Computed values

Crystal & Space group & Case & Method & Result \\
\hline
Cd$_2$Ga$_8$Sb$_8$TeS & #6 & - & DFT-PBEsol & energy of mixing from CdGa4Sb4S and CdGa4Sb4Te in the R3m structure -0.432 meV/atom \\
Hf$_3$S$_2$Se$_3$Te & #8 & Te$_{S}^{×}$ (site 2 of 2), 27-atom cell & HSE06+D3(BJ) & calculated widest gap near the Fermi level 0.571 eV; calculated gap between filled and empty levels 0.571 eV \\
Au$_5$Ag$_4$Zn & #123 & - & DFT-PBEsol & lowest optical phonon at the zone centre (negative if imaginary) 28.91 cm⁻¹ \\
Zr$_4$ZnGa & #124 & - & TM & density of states within about 0.4 eV of the Fermi level 1.170 states/eV per atom \\
Cu$_4$Cd$_2$SiGeSe$_4$Te$_4$ & #1 & - & PET-MAD-S 1.6 (machine-learned potential) & shear modulus (Hill average) 21.61 GPa; Young's modulus (Hill average) 57.37 GPa; highest zone-centre vibration of the computed cell 372.9 cm⁻¹; energy of mixing from Cu2CdSiSe2Te2 and Cu2CdGeSe2Te2 in the C2 structure 0.836 meV/atom; Poisson's ratio (Hill average) 0.328; longitudinal speed of sound in a polycrystal 3.832 km/s \\
K5LiAs2 & R-3m & - & MACE-MPA-0 (machine-learned potential) & bulk modulus 15 GPa \\
VWGe$_4$(110) & #123 & 6.9 Å film & DFT-r2SCAN & mean distance to the nearest neighbour 2.605 Å; distance between the film's outermost nuclei 4.905 Å; shortest distance between two atoms 2.543 Å \\
KLiS & P4/nmm & (100) surface, 17.1 Å film & BLYP & electron affinity 1.40 eV \\